Calculated properties

crystal	space group	case	method	remark	result
hydroxylated monoclinic HfO2 (-111) with terminal and bridging OH densities of 2.3 and 2.3 nm⁻² respectively	-	reaction O-H* + Ge2H6 → O-GeH3* + GeH4 (first ligand exchange; GeH3 = germyl), simulation cell of area 1.31 nm²	HSE06-D3(BJ)//r2SCAN+rVV10	r2SCAN+rVV10 missed its lab check on barriers	reaction barrier with respect to the adsorbed initial state 1.17 eV; transition-state energy relative to the separated reactants 0.30 eV; transition-state energy relative to the adsorbed products 0.92 eV; overall energy barrier including desorption (largest rise from any state to a subsequent one) 1.17 eV
Si2H6 on Mo3Si(110) with Si termination and an I precoverage of 5.9 per nm²	-	A = 1.35 nm²	r2SCAN+rVV10//rev-vdW-DF2	the same calculation in rev-vdW-DF2 missed its lab check on clean surfaces; it may split as it lands; an adsorbate has partly split; it binds differently on the clean surface	ΔΔE_ads vs. clean surface (positive = weaker binding) 1.58 eV
Al2O3 on As-terminated In0.5Ga0.5As(001)	-	O vacancy (charge 0; 1.0 Å into the amorphous Al2O3 from the interface; nearest its centre are As at 1.1 Å, Al at 1.8 Å and Al at 2.1 Å) in a stack	PBEsol on HSE06 geometries	atoms' shifts narrowly missed their lab check; one small model of the interface; the alloy is an ordered stand-in; includes a wider rearrangement of the stack	initial-state O 1s XPS shift produced by the defect at a single atomic site 2.8 Å from its center -0.28 eV; initial-state O 1s XPS shift produced by the defect at a single atomic site 3.1 Å from its center -1.82 eV; initial-state Al 2p XPS shift produced by the defect at a single atomic site 3.1 Å from its center -0.11 eV; initial-state O 1s XPS shift produced by the defect at a single atomic site 3.2 Å from its center -0.38 eV; initial-state O 1s XPS shift produced by the defect at a single atomic site 3.3 Å from its center -0.22 eV; initial-state In 3d XPS shift produced by the defect at a single atomic site 3.5 Å from its center 0.16 eV
wurtzite GaN	P63mc	Mn on Ga's site next to a vacancy of N, net spin 3 μB at charge +2 and 4 μB at charge +1	HSE06	-	(1+/2+) double donor level above the valence band 0.63 eV; (1+/2+) double donor level below the conduction band 2.58 eV
Al3Ru2	I4/mmm	Sb atom occupying an Al lattice site, most favorable crystallographically distinct site	optB86b-vdW on r2SCAN geometries	not checked against measurements	solution energy of Sb relative to bulk Sb and bulk Al 1.28 eV
a-InGaZnO4 model prepared by cooling at 3 K/ps	-	Zn atom (bonded to 4 O; 3.03 Å from the defect) at an O vacancy (charge +2; the missing O was bonded to 1 Ga and 2 Zn; nearest metals Zn at 2.2 Å, Ga at 2.7 Å, Zn at 2.8 Å, Zn at 3.0 Å and Ga at 3.5 Å)	HSE06 on r2SCAN geometries	such values missed their lab check; a learned potential made the glass; includes a lasting rearrangement of the glass	QCC C_Q for Zn-67 29.1 MHz
α-quartz GeO2	P3121	N on O's site next to interstitial H, charge +1, spin 1/2, about C1 symmetry, nucleus: O with 2 Ge at 1.73 to 1.75 Å, 2.73 Å from the atom with the most spin	r2SCAN on HSE06 geometries	in a test radical the isotropic part was over 25% off the all-electron value	isotropic ¹⁷O hyperfine constant A_iso -9.16 MHz; electron–nuclear dipolar coupling constant T for ¹⁷O (A∥ = A_iso + 2T) -6.57 MHz
rutile titanium dioxide	-	Mo atom occupying a Ti lattice site, charge -1, spin 3/2, about D2h symmetry, nucleus: Ti with 6 O at 1.90 to 2.01 Å, 2.95 Å from the atom with the most spin, mean of 2 alike	r2SCAN on HSE06 geometries	not checked against measurements	quadrupole coupling constant eQV_zz/h for titanium-47 21.5 MHz
diamond cubic silicon	-	Li at an interstitial site paired with substitutional Pt, charge -1, spin 1, about Cs symmetry, nucleus: Si with 1 Pt at 2.33 Å, 3 Si at 2.34 to 2.35 Å and 1 Li at 2.63 Å, 2.33 Å from the atom with the most spin	HSE06	the ground state is unsure; sensitive to the k-mesh; rough, as it's sensitive to the k-mesh; the isotropic part lacks core polarization	isotropic hyperfine interaction with the ²⁹Si nucleus -7.23 MHz; axial spin-dipolar term b of the ²⁹Si A-tensor (A∥ = a_iso + 2b) -5.46 MHz
Hf(NEtMe)4 adsorbed on hydroxylated β-Ga2O3(010), with 5.8 terminal OH and 5.8 bridging OH per nm²	-	intact molecule, surface coverage 0.49 nm^-2	r2SCAN+rVV10	at best metastable, as a reacted form is lower in r2SCAN+rVV10	min. d(Hf–O), adsorbate Hf to surface O 2.19 angstrom; min. d(N–Ga), adsorbate N to surface Ga 2.11 angstrom; largest Hf-N bond length change upon adsorption 0.310 angstrom; largest C-N bond length change upon adsorption 0.032 angstrom; largest C-H bond length change upon adsorption -0.013 angstrom
the aqueous equilibrium [Ir(H2O)6]³⁺ + C2H4NO2⁻ ⇌ [Ir(C2H4NO2)(H2O)4]²⁺ + 2 H2O	-	ligand, in any protonation state: glycinate	LC-ωPBE-D3(BJ)/SMD//B3LYP-D4 with no outer waters	the same calculation in ωB97M-V/SMD missed its lab check; the method's mean absolute error on like measurements is 10.4 log units	binding constant expressed as log10 K at 25 °C 32.0
cyclo[CH2CH2CH2CHCH] adsorbed on Ir(100)	-	-	rev-vdW-DF2	-	minimum bond length from adsorbed-species carbon to surface iridium 2.13 angstrom; longest carbon-carbon bond length in the adsorbate 1.53 angstrom; r(C–H) within the adsorbate 1.14 angstrom
CH3CH2OH* dissociation to CH3CHOH* + H* on CH2CHCH2/Mo(110) with 2.7 CH2CHCH2 species/nm²	-	A = 1.12 nm²	RPBE//rev-vdW-DF2	any barrier to entering the layer is left out	transition-state energy referenced to the vapour-phase reactant 1.06 eV
α-cristobalite SiO2(101) with 4.9 single silanols per nm²	-	band of the O-H stretch of weakly hydrogen-bonded OH bonded to Si (one mode per cell) at the reacting site before the step O-SiMe3* + MgCp2 → O-Mg(C5H5)* + Si(C5H5)Me3 (earlier: SiMe3(NMe2) binds at O-H and loses NMe2 as HNMe2), 1.6 nm² cell	rev-vdW-DF2	-	average length of the bonds undergoing the stretching vibration 0.976 angstrom
hafnon (hafnium silicate)	-	N atom occupying an O lattice site paired with a La atom occupying a Hf lattice site, charge-state-specific ground-state geometry	DD-r2SCAN	not checked against measurements	relaxation volume ΔV_rel of the 0 charge state 20.2 Å^3
reaction AlH(CH3)2* → AlH(CH3)* + CH3* on Al-terminated RuAl(100) precovered with 1.9 dmbd per nm²	-	1.61 nm² cell, dmbd: 2,3-dimethylbutadiene	r2SCAN+rVV10//rev-vdW-DF2	the same calculation in rev-vdW-DF2 missed its lab check on clean surfaces' barriers; the program warned about an electronic state	Ea,rev (from separately adsorbed products) 0.79 eV
fluorite calcium fluoride	-	Si_i migration, path: the lowest for long-range travel, charge 0	PBEsol	not checked against measurements	migration barrier Em 0.56 eV
third transition state in the aqueous cleavage of the Si-H bond of Si(SiH3)2F-H (a cluster model of silicon) by water (helped by H3PO4)	-	3 further explicit waters, etchant at 1 mol/L, associative path; at this point: Si-H breaks and H transfer	B3LYP-D4/C-PCM	-	Si(central)–H(leaving) bond length 1.747 angstrom; unsigned wavenumber of the imaginary mode 864 cm-1
bare hexagonal La2O3(0001)	-	surface O atom (bonded to 4 La; 0.9 Å below the adsorbate-free surface's top heavy atom) beside reacted HCl (split into Cl (on La) and H (on O)), coverage 0.83 per nm²	HSE06 ΔSCF on r2SCAN+rVV10 geometries	its lab check passed, but had no case like this; other products may be lower; a little less sure, as it converged slowly	EB(O 1s) (adsorbate-free surface E_vac = 0, calibrated to one experimental line) 532.98 eV
amorphous Al2O3 with 7.2 OH per nm²	-	surface Al atom (bonded to 4 O, and to O of the adsorbate; 1.1 Å below the adsorbate-free surface's top heavy atom) beside intact adsorbed Hf(MeCp)2Me(OMe), coverage 0.45 per nm²	HSE06 ΔSCF on r2SCAN+rVV10 geometries	its lab check passed, but had no case like this; one small patch, and a learned potential made the glass; the surface is metastable, as it has a lower form; a bond of the surface opens	Al 2p3/2 relative binding energy (substrate line set to zero) 0.29 eV
amorphous In-Ga-Zn-O (In:Ga:Zn = 3:2:1)	-	O atom (neighbours Ga at 1.80 Å (which has 4 O), Zn at 1.91 Å (5 O), Zn at 1.92 Å (4 O)), pristine structure from quench run 5, 1 eV line broadening, absolute energy scale set by the measured peak of ZnO	r2SCAN with half a core hole	such values missed their lab check; a learned potential made the glass	X-ray absorption onset E_onset at the O K edge (0.25 Mb criterion) 532.70 eV; center of gravity of the O K-edge absorption from 528 to 548 eV 538.97 eV; O K-edge XAS peak position (1st of 2 peaks) 535.8 eV; O K-edge absorption peak energy (2nd of 2 peaks) 539.4 eV
polar Pca2₁ phase of HfO2 with 6.25 cat.% Al and 6.25 cat.% Ta	-	Hf28Al2Ta2O64 SQS supercell, one configuration, matched to the polar phase's (001) plane at +2% biaxial strain, own lowest-energy orientation	r2SCAN+rVV10	-	ECN of O 3.2; average length of bonds to O 2.107 angstrom
amorphous indium gallium tin oxide (In:Ga:Sn = 4:1:1 in atomic ratio) with interstitial hydrogen	-	mean of O bonded to 2 In and 2 Sn	r2SCAN	a learned potential made the glass; not checked against measurements	site energy relative to the O-site mean in charge state +1 0.30 eV
single Ti atom adsorbed on Ta(110) at a biaxial strain of −3%	-	-	r2SCAN+rVV10	not checked against measurements; functionals disagree on its spin	surface migration energy by the hopping mechanism, easiest direction 0.111 eV
gas-phase electron-impact process LaCl3·py + e⁻ → LaCl3 + py⁺ + 2 e⁻	-	py: pyridine	ωB97M-V//ωB97X-D3(BJ)	not checked against measurements	thermodynamic threshold energy at 0 K 10.50 eV
gas-phase dissociative electron attachment e⁻ + Hf(OMe)4(SMe2) → Hf(OMe)3(SMe2) + OCH3⁻	-	-	r2SCAN-D4//ωB97X-D3(BJ)	not checked against measurements	thermodynamic threshold energy at 0 K 3.47 eV
β-Si3N4(0001) (NH2: 6.0 nm⁻², NH: 6.0 nm⁻²)	-	etch step (*N)2(*NH)Si(OCH3) + HF(g) + H2O(g) → (*N)2(*NH)SiF + CH3OH(g) + H2O(g) (HF replacing OCH3, with H2O as the proton's relay), in-plane cell area of 1.50 nm²	transition-state theory on rev-vdW-DF2//r2SCAN+rVV10	r2SCAN+rVV10 missed its lab check on barriers; a lower path may exist; a proton is already shared or passed in the adsorbed state	log10 of the forward rate constant (s⁻¹) at 25 °C, starting from the adsorbed reactant -20.7; log10 of the forward rate constant (s⁻¹) at 250 °C, starting from the adsorbed reactant -7.2; log10 of the forward rate constant (s⁻¹) at 600 °C, starting from the adsorbed reactant 0.0
In-Zn-O in the amorphous phase (In:Zn at. ratio 2:1)	-	Zn atom (bonded to 5 O at 1.93 to 2.24 Å), defect-free, melt-quenched sample 7	r2SCAN with semicore states	such values missed their lab check; a learned potential made the glass	QCC C_Q for Zn-67 -21.1 MHz
titanium diboride (TiB2)	P6/mmm	vacancy-assisted Mn migration, at a Ti lattice site with a paired Ti vacancy, rich limits bounded by the pure elements or by spontaneously forming vacancies, no competing compounds included	optB86b-vdW on r2SCAN geometries	the same calculation in r2SCAN missed its lab check; may not be converged with the cell's size; diffusion in real samples may be far faster	Ti-rich activation energy for diffusion via equilibrium vacancies 10.45 eV; B-rich activation energy for diffusion via equilibrium vacancies 7.16 eV
reaction Si3H8* → SiH3SiH2* + SiH3* on Si-terminated tetragonal WSi2(112) precovered with 14.5 Si per nm²	-	A = 1.24 nm²	rev-vdW-DF2	this method missed its lab check on clean surfaces' barriers; an adsorbed state may be short-lived; the surface itself rearranges; the layer rearranges into a lower form than its reference; the search may have missed a lower arrangement of the layer	Ea,rev (from separately adsorbed products) 2.38 eV
w-aluminum nitride	-	Zn atom occupying an Al lattice site paired with a Hf atom occupying an Al lattice site, charge -1, spin 1/2, about Cs symmetry, nucleus: N with 4 Al at 1.87 to 1.90 Å, 3.66 Å from the atom with the most spin, mean of 2 alike	DD-PBE0 on HSE06 geometries	-	¹⁴N isotropic hyperfine coupling constant 14.1 MHz; axial part b of the ¹⁴N hyperfine interaction (A∥ = a_iso + 2b) 1.01 MHz; spin density integrated over the atom's Voronoi cell 0.037 electrons
organosilicate glass (SiCOH) with one methyl group to three Si (modelled as Si30C10O55H30)	-	reaction Si-CH3 + CH3OH → Si-OCH3 + CH4 of one molecule with one Si-CH3 bond, at one 1.83 Å bond picked as typical, with the attacked Si bonded to O at 1.61, O at 1.63, O at 1.65 and C at 1.83 Å, and the leaving C to 3 H and 1 Si at angles of 110°, 111° and 112° to the bond, in the product	r2SCAN+rVV10	the glass is a bond-switching model	partial charge of the attacked silicon from Bader analysis 3.25 e; Bader charge of the molecule-derived O -1.40 e